Computed values

1. PbCaSb4O12 in P-31m: GGA-PBEsol volume 14.1 Å³/atom